SrInGa in Pnma, no. 62 by PBE+D3(BJ) → DOS within ~0.4 eV of EF 0.348 states/eV per atom
Pt3PdGeSi3 in Pm, no. 6, +1% biaxial strain parallel to (010), zero out-of-plane strain by r2SCAN → computed band gap Eg 0.0 eV
CeOS in F-43m, no. 216 by r2SCAN → computed lowest direct band-gap energy E_dir 1.343 eV
InAlGe in P63/mmc, at 2 GPa by PBEsol (remark: doubtful) → DOS within ~0.2 eV of EF 0.421 states/eV per atom
ZnAu2Sb2 in I4/mmm, no. 139 by PET-MAD-S 1.6 (machine-learned potential) → atomic volume 23 Å³/atom
GeSi2 in Imma, no. 74 by PET-MAD-S 1.6 (machine-learned potential) → bulk elastic modulus 81 GPa
Zr3SiO8 in Immm by PBEsol → ΔEf -3.2 eV per atom
antifluorite K2Se, +1.5% biaxial strain parallel to (001) by PBEsol → εs 6
ZrNbN2 in P-6m2, no. 187 by PBE → atomic volume 11 Å³/atom
NaAgB2C2 in P-3m1, no. 164 by PBEsol → atomic volume 10 Å³/atom
ZrTi3O8 in Pm, no. 6, +2% strain applied along the [100] axis by PET-OMat-S (machine-learned potential) → atomic volume 18 Å³/atom
ScInAl2O6 in R3, no. 146, -2% biaxial strain parallel to (11-20) by PBEsol → mean in-plane normal stress in the tension-positive convention -6.825 GPa